Calculated properties

Q: What does r²SCAN+rVV10 give for H/Ni(100) with 8.3 H atoms nm⁻² adsorbed on the originally clean surface (0.96 nm² cell) (remark: this method missed its lab check on level shifts)?
A: The Φ is 5.08 eV and the change in work function from the unmodified surface is 0.03 eV.

Task: estimate the LAK on r²SCAN geometries result for an O atom (bonded to 2 In and 2 Zn; 3.03 Å from the defect) at interstitial H (charge +1; as a hydroxyl; nearest metals Zn at 2.4 Å, Zn at 2.4 Å, In at 2.7 Å, In at 2.7 Å and In at 2.7 Å) in underdense amorphous InGaZnO4 of density 5.24 g/cm³ (remark: such values missed their lab check; a learned potential made the glass).
Answer: C_Q(¹⁷O) 1.69 MHz

Q: What does HSE06 give for a H–F defect pair (H_i–F_i) in monoclinic ZrO2 (space group P21/c, #14) (charge -1, spin 1/2, about C1 symmetry, nucleus: Zr with 7 O at 2.05 to 2.28 Å, 5.74 Å from the atom with the most spin) (remark: not checked against measurements; this charge is never the stable one)?
A: The ⁹¹Zr quadrupole coupling constant CQ is -22.9 MHz and the EFG asymmetry parameter η is 0.05.

Q: What does PBEsol give for O diffusion along the Σ3 (110) twist grain boundary in bcc Mo (remark: the same calculation in r2SCAN missed its lab check)?
A: The energy change on segregation from the lowest-energy site in bulk Mo (negative if energetically favourable) is -1.48 eV.

Q: What does rev-vdW-DF2 give for MeCpH adsorbed on Al/Sc-terminated Al3Sc(111) (MeCpH: 1-methylcyclopentadiene)?
A: The nearest surface Sc distance from adsorbate C is 2.39 angstrom, the nearest surface Al distance from adsorbate C is 2.16 angstrom and the longest C–C bond in the adsorbed species is 1.54 angstrom.

Q: What does transition-state theory on optB88-vdW//r²SCAN+rVV10 give for ethanol adsorbed on bare Cu(111) (0.88 nm² cell) (remark: not checked against measurements)?
A: The activation energy for molecular desorption from the Arrhenius equation at 250 °C is 0.44 eV, the log10 k_des (k_des in s⁻¹) for desorption of the intact molecule at 150 °C is 10.6, the log10 k_des (k_des in s⁻¹) for desorption of the intact molecule at 250 °C is 11.7, the log10 k_des (k_des in s⁻¹) for desorption of the intact molecule at 350 °C is 12.3 and the log10 k_des (k_des in s⁻¹) for desorption of the intact molecule at 450 °C is 12.8.

Task: estimate the DLPNO-CCSD(T)/CBS//B3LYP-D4 plus ωB97M-V/SMD solvation result for the reaction of the HF2⁻ anion with Si(OSiH3)2F–OSiH3 (model compound for SiO2) that cleaves the Si–O linkage in water (3 further explicit waters, etchant at 1 mol/L, associative path) (remark: this method missed its lab check; the change with temperature is unreliable; B3LYP-D4 and ωB97M-V disagree, so the saddle may be misplaced).
Answer: log10 of the reaction rate per bond in 1/s from the Eyring equation at 80 °C with 1 M etchant 2.0

Task: estimate the HISS result for a Si dangling bond (backed by two N and one O) with added H near the interface of Si4O5N2 on Si(001) (1.9 Å into the amorphous Si4O5N2 from interface 1) (remark: one site in one model; a lower structure may be missing; not checked against measurements).
Answer: dissociation energy for release of a free H atom, defect charge q = 0 in both initial and final states 4.17 eV, Eb vs. free H atom (EF = EV of Si, positive if bound) 2.88 eV, Eb vs. free H atom (EF at Si midgap, positive if bound) 3.59 eV and energy gained on binding a free hydrogen atom when the Fermi level lies at the conduction band minimum of silicon 4.17 eV

Task: estimate the harmonic transition-state theory on rev-vdW-DF2 result for SiCl3N(CH3)2(ads) → N(CH3)2(ads) + SiCl3(ads) on PtSi(011) with Si termination, axes b < a < c (remark: this method missed its lab check on barriers).
Answer: log10(kf/s⁻¹) at 200 °C 6.1, log10(kf/s⁻¹) at 300 °C 7.2, log10(kf/s⁻¹) at 400 °C 8.0, common logarithm of the rate constant of the back reaction in s⁻¹ per site, at 300 °C and unit coverages -3.9 and log10 of the reactive sticking coefficient at 300 °C -4.2

Task: estimate the LAK on r²SCAN geometries result for W-doped InGaZnO4 (R3m, 25% of In sites substituted, 3.1×10²¹ cm⁻³) (crystal with Ga and Zn in separate layers, periodic array of neutral dopants, at the undoped r2SCAN lattice, no spin-orbit coupling) (remark: not checked against measurements; dopant states pin the Fermi level, so the carrier count is an estimate).
Answer: doping-induced valence band edge shift (aligned at the host cores) -0.018 eV, VBM spectral weight 98 %, fraction of the valence band edge state on tungsten 0.1 %, VBM spin splitting (minority − majority) 0.006 eV, EC(doped) − EC(undoped) with the host cores aligned 0.101 eV and unfolded spectral weight of the conduction band minimum 71 %

Q: What does transition-state theory on rev-vdW-DF2//r²SCAN+rVV10 give for the reaction N-H* + MoO2Cl2 → N-MoO2Cl* + HCl at a full inhibitor layer of benzoic acid (bound by PhCOOH + NH2* → C7H5O2* + NH3; 4.3 per nm²), less one molecule per cell, on amorphous Si3N4 surface with 4.3 NH2 nm⁻² and 4.3 NH nm⁻² (1.16 nm² cell, gas at 10 Pa) (remark: not checked against measurements; an unconfirmed saddle; its edge-sharing tetrahedra may be unusually reactive; one patch of a glass that a learned potential made; the slab has a lower form; with estimated vibrations)?
A: The log₁₀ of the net reaction rate per surface site (s⁻¹) at 250 °C, side reactions ignored is -6.7, the log₁₀ of the net reaction rate per surface site (s⁻¹) at 400 °C, side reactions ignored is -5.4 and the log₁₀ of the net reaction rate per surface site (s⁻¹) at 550 °C, side reactions ignored is -4.5.

Q: What does r²SCAN+rVV10//rev-vdW-DF2 give for SiC(ads) on Mo3Si(110) with Si termination (remark: the same calculation in rev-vdW-DF2 missed its lab check)?
A: The formation energy (gas-phase references: CH4, SiH4, H2) is 1.67 eV.

Task: estimate the HSE06 (partly with r²SCAN force constants) + Boltzmann transport (3- and 4-phonon and isotope scattering) result for alpha-Al2O3 (averaged over directions) (remark: not checked against measurements).
Answer: lattice thermal conductivity (T = 300 K, boundary mean free path Λb = 20 nm) 12.9 W/(m K), lattice thermal conductivity (T = 300 K, boundary mean free path Λb = 100 nm) 21.7 W/(m K) and lattice thermal conductivity (T = 300 K, boundary mean free path Λb = 1000 nm) 31.8 W/(m K)

Task: estimate the optB88-vdW//rev-vdW-DF2 result for the reaction SiClF3* → SiClF2* + F* on Si-terminated TaSi2(10-12) (remark: the same calculation in rev-vdW-DF2 missed its lab check; the saddle is mainly another motion than the bond's breaking).
Answer: activation barrier relative to the adsorbed reactant 0.61 eV and Ea,app (from the gas-phase reactant) 0.25 eV

Q: What does harmonic transition-state theory on optB88-vdW//rev-vdW-DF2 give for the decomposition of adsorbed Ta(NH2)F4 to adsorbed Ta(NH2)F3 and adsorbed F on the nitrogen-terminated (10-11) face of ε-TaN (remark: the same calculation in rev-vdW-DF2 missed its lab check on barriers)?
A: The log10(kf/s⁻¹) at 200 °C is 10.3, the log10(kf/s⁻¹) at 300 °C is 10.8, the log10(kf/s⁻¹) at 400 °C is 11.1 and the common logarithm of the rate constant of the back reaction in s⁻¹ per site, at 300 °C and unit coverages is 1.4.

Q: What does transition-state theory with Eckart tunneling on r²SCAN-D4//ωB97X-D3(BJ) give for the gas-phase conversion of MoCl5 to Mo(NH2NH)Cl4 via protonolysis by N2H4 with release of HCl (remark: the same calculation in ωB97M-V missed its lab check on rates; overstated, as the saddle lies below the reactants)?
A: The log₁₀[k∞(100 °C)/(cm³ molec⁻¹ s⁻¹)] is -10.0, the log₁₀[k∞(200 °C)/(cm³ molec⁻¹ s⁻¹)] is -10.9, the log₁₀[k∞(300 °C)/(cm³ molec⁻¹ s⁻¹)] is -11.6 and the log₁₀[k∞(400 °C)/(cm³ molec⁻¹ s⁻¹)] is -12.0.

Task: estimate the r²SCAN+rVV10 result for a free-standing (010) film of 6 cation layers cut from monoclinic (P21/c) HfO2 (at +1.5% biaxial strain, bare) (remark: not checked against measurements).
Answer: average net cation charge from Bader analysis in cation layer 1 from the surface, mean of both surfaces 2.62 e, average net cation charge from Bader analysis in cation layer 2 from the surface, mean of both surfaces 2.64 e and average net cation charge from Bader analysis in cation layer 3 from the surface, mean of both surfaces 2.66 e

Task: estimate the r2SCAN result for a Zn atom (bonded to 4 O; 3.04 Å from the defect) at an O vacancy (charge +2; the missing O was bonded to 1 Ga and 2 Zn; nearest metals Ga at 1.9 Å, Zn at 2.9 Å, Ga at 2.9 Å, Zn at 3.0 Å and Zn at 3.1 Å) in a-GaZnO (Ga:Zn = 2:1) (remark: not checked against measurements; a learned potential made the glass; without the cell's charged background, about 0.2 eV higher per unit of positive charge; with the core hole its sign may differ).
Answer: Zn 1s binding energy shift in the initial-state approximation, relative to the Zn mean in the pristine film 0.32 eV and initial-state Zn 1s core-level shift (CLS) from the same atom's binding energy in the pristine structure -0.15 eV

Task: estimate the r2SCAN result for a Ga atom (bonded to 5 O; 2.45 Å from the defect) at interstitial H (charge -1; as a hydroxyl; nearest metals Ga at 2.4 Å, Ga at 2.7 Å, Ga at 3.6 Å, Ga at 3.7 Å and Ga at 3.7 Å) in Ga2O3 in the amorphous phase (remark: not checked against measurements; a learned potential made the glass; metals trap two of the electrons, and in HSE06 such forms are almost never as stable as charge +1; without the cell's charged background, about 0.2 eV higher per unit of positive charge; with the core hole its sign may differ).
Answer: Ga 1s binding energy shift in the initial-state approximation, relative to the Ga mean in the pristine film -0.36 eV and initial-state Ga 1s core-level shift (CLS) from the same atom's binding energy in the pristine structure -0.25 eV

Q: What does PBE0-D3(BJ)//ωB97X-D3(BJ) give for gaseous SiF(OSiH3) (name: fluoro(siloxo)silicon) (remark: not checked against measurements)?
A: The vertical ionisation energy (VIE) is 10.15 eV, the adiabatic IP is 9.34 eV, the adiabatic electron affinity Eea is 0.38 eV and the first VDE of the corresponding monoanion is 0.68 eV.

Task: estimate the RPBE on rescaled r²SCAN geometries result for a freestanding 1.23 nm thick membrane with (111) surface orientation, made of cubic CoSi2 (space group Fm-3m, #225) (12 atomic layers, both faces Si-terminated and cut 0.77 Å above the next Co layer, with 8.2 N atoms/nm² adsorbed in an ordered layer on the top face, 300 K, current along [10-1]) (remark: not checked against measurements).
Answer: ballistic conductance per unit width at E − EF = -0.2 eV 10.5 G₀/nm, ballistic conductance per unit width at E − EF = -0.1 eV 10.7 G₀/nm, ballistic conductance per unit width at E − EF = +0.1 eV 10.0 G₀/nm and ballistic conductance per unit width at E − EF = +0.2 eV 8.93 G₀/nm

Task: estimate the ωB97M-V/SMD//B3LYP-D4 result for the aqueous-phase hydrolysis of the Si-Ge linkage by water in the Si(GeH3)3-GeH3 cluster representing SiGe (3 further explicit waters, in pure water, direct path with no adduct) (remark: this method missed its lab check; the change with temperature is unreliable; rough, as its top isn't a saddle; ωB97M-V's barriers for Ge and SiGe are far above those from measured etch rates).
Answer: maximum Gibbs energy rise from the reactants or any minimum to a later transition state at 80 °C 144.6 kJ mol⁻¹, decadic logarithm of the Eyring–Polanyi rate per bond in s⁻¹ at 80 °C in neat water -8.5, maximum Gibbs energy rise from the reactants or any minimum to a later transition state at 160 °C 156.3 kJ mol⁻¹ and decadic logarithm of the Eyring–Polanyi rate per bond in s⁻¹ at 160 °C in neat water -5.9

Task: estimate the r2SCAN result for a H–Hf defect pair (H_i–Hf_Si) in alpha-quartz SiO2 (charge +1, C1 symmetry, atom: the defect's H, with 1 O as neighbours) (remark: further local modes may be missing).
Answer: H···O distance to the nearest acceptor that the O–H bond points toward 1.92 angstrom, O···O separation in the O–H···O contact with the nearest acceptor that the bond faces 2.91 angstrom and O-H···O angle to the nearest acceptor that the O-H bond points toward 173 deg

Q: What does r2SCAN give for TiN (space group Fm-3m) (in uniaxial strain normal to (110), lateral lattice held) (remark: not checked against measurements; run without spin, though a magnetic state lies lower at the highest stress; in r2SCAN an instability sets in before the peak)?
A: The theoretical strength in uniaxial strain, taken at the first true-stress peak is 58.5 GPa, the critical engineering strain εc at peak tensile stress is 30 % and the ratio of theoretical strength to longitudinal modulus is 0.104.